Computed values

ordered Hg₀.₅Zn₀.₅S (0 1 0) (Pna2₁), 11.9 Å thin film | DFT-LDA | ionization potential: 6.08 eV
ordered Hf₀.₅Ti₀.₅Mn₂ (F4̄3m), vanadium dopant on a Ti site, substituted fraction x = 1/4 | N12 | substitution energy: 0.71 eV
Ga3AlP3Sb (P3m1), Zn substituting for Al (next to 3 P and 1 Sb), 1 in 6 | r2SCAN+rVV10 | substitution energy: 0.28 eV
RuIr₅ (1 1 0) (P4/mmm), 3.8 Å thin film | HSE06 hybrid DFT | density of states within about 0.2 eV of the Fermi level: 1.406 states/eV per atom
Ti₆Bi₂P, thin (101̄0)-oriented layer, around 12 Å in thickness, indices relative to the ordered structure's axes, outermost Ti exchanged for Zr | DFT-LDA (remark: doubtful: the average over energy may be far from the value at the Fermi level itself, and can even change the other way) | density of states within about 0.2 eV of the Fermi level: 0.822 states/eV per atom
MgBiO₃ (R3), Lu dopant on a Mg site (site 2 of 2), substituted fraction x = 1/8 | r2SCAN meta-GGA | substitution energy: -2.38 eV
Ba₃Al₂Ge₄ (C2/m) | r2SCAN meta-GGA (remark: doubtful: it includes the strain energy of another functional's geometry) | energy of formation: -0.61 eV per atom
ScTiSi (P4/nmm) | DFT (PBEsol) | elastic constant C33: 229.7 GPa | elastic constant C44: 63.36 GPa | Poisson's ratio (Hill average): 0.288